Calculated properties

- BaCuAsS4 (I-4, no. 82), neutral As_Cu, supercell size: 28 atoms, reference: pure elements: SevenNet-0+D3(BJ) (machine-learned potential) formation energy -0.95 eV
- Sr2LaYO8 (Cm, no. 8): DFT (r2SCAN) polycrystalline longitudinal elastic wave velocity vl 4.818 km/s, polycrystalline shear wave velocity 2.262 km/s, elastic Debye temperature θD 304.6 K
- CdTe (Pbca), (010) surface, 13.8 Å film: HISS+SOC calculated smallest direct gap 2.194 eV [experimental value: bulk CdTe (F-43m): band gap 1.45 eV (bulk)]
- Zr4RuAlC2 (P-6m2, no. 187): OFR2 calculated band gap 0.00 eV
- MgZrSe2 (P63/mmc, no. 194), (10-10) slab, t_film = 9.6 Å: SG4 (remark: doubtful: it includes the strain energy of another functional's geometry) E_surf 1.09 J/m²
- La4GeP2 (Cmcm): hybrid DFT (HSE06) DOS within ~0.4 eV of EF 0.549 states/eV per atom
- PbMn2O6 (P-31m, no. 162): DFT (LDA) (remark: not the ground state; doubtful: it includes the strain energy of another functional's geometry) enthalpy of formation -1.75 eV atom⁻¹
- Ti2Cr (I4/mmm, no. 139), (101) slab, t_film = 14.5 Å: DFT (LDA) vacuum work function 3.46 eV
- Mg2Zn3S2O3 (P1, no. 1): DFT (r2SCAN) cell volume per atom 14.8 Å^3/atom
- CdSn4Se5 (I4/m, no. 87): hybrid DFT (HSE06) cell volume per atom 26.6 Å^3/atom
- Hf4Zr2C3N3 (Pmm2, no. 25), neutral V_Hf (site 1 of 4), 24 atoms per supercell: r2SCAN+SOC DOS within ~0.4 eV of EF 0.152 states/eV per atom
- avogadrite (KBF4) (Pnma), (010) surface, 8.2 Å film: DFT (LDA) ionization potential 8.94 eV
- BaSeS (Cmcm): rVV10 hole conductivity effective mass (directional harmonic mean) 0.582 m₀
- wurtzite boron monophosphide (P63mc, no. 186), As_B, 1/24 substitution: SCAN+rVV10 (remark: doubtful: it includes the strain energy of another functional's geometry) energy of substitution 5.04 eV
- Ta2Pt2SiGe (Pmn21, no. 31): optPBE-vdW (remark: doubtful: it includes the strain energy of another functional's geometry) enthalpy of formation -0.47 eV atom⁻¹
- RbAgHgSe2 (C2/m), (010) surface, 4.4 Å film: DFT-PBEsol ionization potential 4.99 eV